{"formula": "reaction IrCp(CO)2* → IrCp(CO)* + CO* on Ir(111) precovered with 5.6 NH per nm²", "case": "1.61 nm² of surface per periodic cell", "xc": "rev-vdW-DF2", "remark": "this method missed its lab check on clean surfaces' barriers; the layer has a lower arrangement that the search missed; counts from the reactant's rearranged layer; the top may be too high, as its layer is in a higher form than the reactant's; the search may have missed a lower arrangement of the layer; it binds differently on the clean surface", "transition-state destabilization relative to the clean surface, both energies referenced to the gas (positive = less stable) [eV]": 1.39}
{"formula": "Ge(111):H with one H on every top-layer Ge atom, plus 1.6 adsorbed H per nm²", "case": "simulation cell with a 1.25 nm² cross-section parallel to the surface", "xc": "RPBE//r2SCAN+rVV10", "remark": "a rebuilt layer, which a real surface needn't reach; r2SCAN+rVV10 missed its lab check on level shifts", "vacuum-level shift ΔE_vac from the unmodified surface, with the slab-interior potential as reference [eV]": 0.12}
{"formula": "SiO2 on (1-100) 4H-SiC", "case": "interstitial H (charge 0; spin moment 1 μB; 1.8 Å into the amorphous SiO2 from the interface; nearest its centre are H at 0.0 Å, O at 1.0 Å and O at 2.0 Å) in a stack", "xc": "PBEsol on HSE06 geometries", "remark": "atoms' shifts narrowly missed their lab check; one small model of the interface; its carriers may lie in a trap of the stack's own; the H stays a proton, with its electrons on the stack's own atoms", "initial-state shift in the 1s binding energy of one oxygen atom caused by the defect centered 3.3 Å away [eV]": 0.07, "initial-state shift in the 1s binding energy of one oxygen atom caused by the defect centered 3.4 Å away [eV]": 0.11, "initial-state shift in the 1s binding energy of one carbon atom caused by the defect centered 3.4 Å away [eV]": -0.05, "initial-state shift in the 2p binding energy of one silicon atom caused by the defect centered 3.5 Å away [eV]": 0.10}
{"formula": "wurtzite GaN", "sg": "No. 186", "case": "Fe–In complex (FeGa–InGa), total spin moment of 5 μB in the 0 charge state and 4 μB in the -1 charge state, with a metastable structure in the -1 charge state", "xc": "DD-r2SCAN", "configuration coordinate displacement ΔQ for the 0/-1 transition [amu^½ Å]": 0.96, "maximum atomic displacement between charge states 0 and -1 [angstrom]": 0.09}
{"formula": "wurtzite AlN", "case": "Mg–Zn complex (MgAl–ZnAl), charge q = 0, electron spin 1, symmetry ≈ Cs", "xc": "r2SCAN on HSE06 geometries", "combined contribution of all aluminum atoms to the net spin magnetisation [electrons]": 0.01, "combined contribution of all magnesium atoms to the net spin magnetisation [electrons]": 0.01, "combined contribution of all nitrogen atoms to the net spin magnetisation [electrons]": 1.88, "combined contribution of all zinc atoms to the net spin magnetisation [electrons]": 0.11}
{"formula": "O3 on Rh(211) in the presence of preadsorbed Cp (1.7 × 10¹⁴ cm⁻²)", "case": "1.78 nm² of surface per periodic cell", "xc": "rev-vdW-DF2", "remark": "an adsorbed state may be short-lived; it may split as it lands; the search may have missed a lower arrangement of the layer", "total net Bader charge summed over the adsorbate atoms [e]": -0.82, "work function change upon adsorption, ΔΦ [eV]": 0.31, "wavenumber of the stiffest harmonic adsorbate mode [cm-1]": 766}
{"formula": "4H-SiC", "sg": "P63mc", "case": "Al on Si's site next to P on C's site, in its lowest form at each charge", "xc": "DD-r2SCAN", "remark": "not checked against measurements", "V_rel (q = 0) [Å^3]": 14.7, "formation energy sensitivity to equibiaxial tensile strain in the (001) plane for the defect with charge 0, ∂E_form/∂ε [meV/%]": -426, "formation energy change per unit tensile strain under [100] uniaxial stress, defect charge 0 [meV/%]": -170}
{"formula": "O vacancy near the interface of amorphous Al2O3 on single-layer MoS2", "case": "6.2 Å deep in the a-Al2O3 layer measured from interface 1, bonded to 3 Al", "xc": "HSE06+D3(BJ)", "remark": "one site in one model; one charge is only metastable; a nearby site is lower; a lower state of another sort isn't counted; includes a wider rearrangement of the stack; not converged with the cell's size; a lower structure may be missing; this method missed its lab check; includes rebonding", "optical (+1 → +2) transition level above the monolayer MoS2 VBM [eV]": 0.61, "E_relax after vertical transition (+1 → +2) [eV]": 2.74, "configuration coordinate displacement ΔQ for the +2/+1 transition [amu^½ Å]": 17.1}
{"formula": "N-vacancy–2H complex near the interface of a Si3N4 overlayer on the polar Al0.25Ga0.75N faces", "case": "Al0.25Ga0.75N(0001) metal face/a-Si3N4 interface 1, 1.2 Å into the Si3N4", "xc": "HISS", "remark": "one site in one model; a metastable level in HSE06; the same calculation in HSE06 missed its lab check", "thermodynamic charge-state transition energy (+2/+1) from the valence band top of Al0.25Ga0.75N [eV]": 1.21, "thermodynamic charge-state transition energy (+1/0) from the valence band top of Al0.25Ga0.75N [eV]": 4.52, "thermodynamic charge-state transition energy (0/-1) from the valence band top of Al0.25Ga0.75N [eV]": 3.59}
{"formula": "antipolar orthorhombic (Pbca) ZrO2 doped with 3.12 cat.% Zn, charge-compensated by oxygen vacancies on 1.56% of the O sites", "case": "εxx = εyy = 0% referred to the polar phase's (111) plane, this phase's own lowest-energy orientation, one SQS realization, Zr31ZnO63", "xc": "r2SCAN+rVV10", "effective coordination number of zinc": 5.9, "average bond length of Zn [angstrom]": 2.150, "effective coordination number of zirconium": 6.8, "average bond length of Zr [angstrom]": 2.149, "effective coordination number of oxygen": 3.4, "average bond length of O [angstrom]": 2.147}
{"formula": "amorphous In-Zn oxide (In:Zn = 1:1)", "case": "In atom (with a share of the trapped electrons; neighbours O at 2.07, 2.12 and 2.35 Å; nearest metal Zn at 2.63 Å; 3.38 Å from the defect) at interstitial H (charge -1; as a hydroxyl; nearest metals Zn at 2.4 Å, Zn at 2.5 Å, Zn at 2.6 Å, Zn at 2.8 Å and In at 3.3 Å)", "xc": "r2SCAN meta-GGA", "remark": "such values missed their lab check, which had only other elements; a learned potential made the glass; it may ionize in a larger cell; metals trap two of the electrons, and in HSE06 such forms are almost never as stable as charge +1; the sign means little, as η is near 1", "¹¹⁵In quadrupolar coupling constant C_Q [MHz]": -357, "ηQ": 0.90}
{"formula": "luzonite AlGa3As4", "case": "Ga-site Ta (TaGa), ordered phase of the alloy, optimal growth conditions for incorporation, chemical potentials of -0.51 eV (Ta) and -0.14 eV (Ga) relative to their elemental references", "xc": "r2SCAN with HSE06 band edges", "remark": "not checked against measurements", "formation energy E_f of the defect with charge +2 for a Fermi level at the top of the valence band [eV]": 1.71, "formation energy E_f of the defect with charge +1 for a Fermi level at the top of the valence band [eV]": 1.96, "formation energy E_f of the defect with charge 0 for a Fermi level at the top of the valence band [eV]": 2.68, "formation energy E_f of the defect with charge -1 for a Fermi level at the top of the valence band [eV]": 4.59, "formation energy E_f of the defect with charge -2 for a Fermi level at the top of the valence band [eV]": 6.63, "defect formation energy at mid-gap [eV]": 2.68}
{"formula": "gaseous tfac", "case": "name: the neutral radical of the trifluoroacetylacetonato ligand", "xc": "G0W0@ωB97X-D3(BJ)//ωB97X-D3(BJ)", "remark": "not checked against measurements", "binding energy of occupied level 1, counted from the highest, with levels of like energy grouped [eV]": 10.7, "binding energy of occupied level 2, counted from the highest, with levels of like energy grouped [eV]": 10.9, "binding energy of occupied level 3, counted from the highest, with levels of like energy grouped [eV]": 10.9, "binding energy of occupied level 4, counted from the highest, with levels of like energy grouped [eV]": 11.5, "binding energy of occupied level 5, counted from the highest, with levels of like energy grouped [eV]": 11.8, "binding energy of occupied level 6, counted from the highest, with levels of like energy grouped [eV]": 13.3}
{"formula": "a free-standing (001) film of 6 cation layers cut from polar orthorhombic (Pca21) HfO2", "case": "polar axis c, 1×2 cell, with 2 × (OH⁻ added on the positive face and H⁺ added on the negative face), doped with 1 N for O and 1 F for O per 52 Å² cell, dopants in the outermost cation layer at the polarization's positive face", "xc": "one-shot HSE06 on r2SCAN+rVV10 orbitals and geometries", "remark": "not checked against measurements; includes a lasting rearrangement of the host; sensitive to the arrangement of H; the k-mesh can miss a band edge", "electron affinity χ of the positively poled surface [eV]": 1.83}
{"formula": "rutile GeO2", "sg": "No. 136", "case": "Ta_i migration, path: the lowest for long-range travel along one line, charge +3", "xc": "r2SCAN meta-GGA", "remark": "not checked against measurements", "diffusion barrier [eV]": 2.90}
{"formula": "an O vacancy in amorphous In-Sn oxide (In:Sn = 1:1)", "case": "mean over 3 sites with 2 In + 2 Sn around the O site, Fermi level at the conduction band minimum, against ½O2", "xc": "HSE06 hybrid DFT", "remark": "a learned potential made the glass; not checked against measurements", "formation energy in charge state +2 [eV]": 2.47}
{"formula": "adsorbate-free TiN(100)", "case": "ordered monolayer of the thiol C12H23F3S (R-SH → RS* + ½ H2, R = 12,12,12-trifluorododecyl), grafting density 3.2 molecules/nm², 2 per simulation cell", "xc": "optB88-vdW on rev-vdW-DF2 geometries", "remark": "this kind of calculation missed its lab check; such changes were mostly too negative; noisy by about 0.05 eV", "change in work function after coating (Δφ) [eV]": 2.08}
{"formula": "surface PH dissociation, PH* → H* + P*, on Mo–Si-terminated tetragonal MoSi2(110)", "xc": "r2SCAN+rVV10//rev-vdW-DF2", "remark": "not checked against measurements", "reaction energy with each species adsorbed separately [eV]": -0.68}
{"formula": "the reaction Co(CO)3(NO)* → Co(CO)2(NO)* + CO* on Al/Co-terminated CoAl(110) precovered with 3.3 C2H5 per nm²", "case": "0.91 nm² cell", "xc": "harmonic transition-state theory on optB88-vdW//rev-vdW-DF2", "remark": "the same calculation in rev-vdW-DF2 missed its lab check on clean surfaces' barriers; the saddle has no imaginary mode on a rigid slab; may be too fast, as any rise to the separated fragments isn't counted; further bonds break past the saddle", "log10 of the rate constant of the forward reaction in s⁻¹ at 200 °C": 11.1, "log10 of the rate constant of the forward reaction in s⁻¹ at 300 °C": 11.4, "log10 of the rate constant of the forward reaction in s⁻¹ at 400 °C": 11.6, "decadic logarithm of the reactive sticking coefficient at 300 °C in the absence of blocking by the layer": 0.0}
{"formula": "gaseous Rh(C2H4)", "case": "name: (ethylene)rhodium", "xc": "G0W0@ωB97X-D3(BJ)//ωB97X-D3(BJ)", "remark": "not checked against measurements", "binding energy of occupied level 13, counted from the highest, with levels of like energy grouped [eV]": 15.5, "binding energy of occupied level 14, counted from the highest, with levels of like energy grouped [eV]": 19.0, "binding energy of occupied level 15, counted from the highest, with levels of like energy grouped [eV]": 23.6}
{"formula": "A-La2O3", "case": "La-site Co (CoLa), total spin moment of 3 μB in the -1 charge state and 2 μB in the -2 charge state, with a metastable structure in the -2 charge state", "xc": "HISS", "remark": "it has rearranged away from the named sites; the carrier changes its orbital on the way; a real capture probably passes through an excited state; one vibration describes it poorly; the host also self-traps holes; from an extrapolated curve; such barriers missed their lab check, and real ones can be far lower", "Marcus activation energy for hole capture by the defect in charge state -2 [eV]": 1.58}
{"formula": "the reaction cyclo[C(CHCH)CHCHCHCH]* → CHCHCHCHCCHCH* on Ni/Si-terminated NiSi(010) (axes b < a < c)", "xc": "harmonic transition-state theory on optB88-vdW//rev-vdW-DF2", "remark": "the same calculation in rev-vdW-DF2 missed its lab check on barriers", "log10 of the rate constant of the forward reaction in s⁻¹ at 200 °C": 2.0, "log10 of the rate constant of the forward reaction in s⁻¹ at 300 °C": 4.0, "log10 of the rate constant of the forward reaction in s⁻¹ at 400 °C": 5.5, "base-10 logarithm of the reverse reaction rate constant in s⁻¹ at 300 °C": 2.6}
{"formula": "reaction Ni(Me-amd)2* → Ni(CH3NC(CH3)NCH2)(Me-amd)* + H* on Al/Ni-terminated NiAl(110) precovered with 2.4 Me-amd per nm²", "case": "1.64 nm² cell, Me-amd: N,N'-dimethylacetamidinate", "xc": "rev-vdW-DF2", "remark": "this method missed its lab check on clean surfaces' barriers; any barrier to entering the layer is left out", "TS energy vs. gas-phase reactant [eV]": -0.49}
{"formula": "Ta(CH3O)5···N2H4 precursor complex on the gas-phase protolysis pathway to Ta(NH2NH)(CH3O)4 + CH3OH", "case": "singlet state", "xc": "ωB97X-D3(BJ)", "S − S(separated reactants) at 298 K and 1 bar [J/(mol K)]": -163.6, "Hirshfeld fragment charge (first reactant) [e]": -0.20}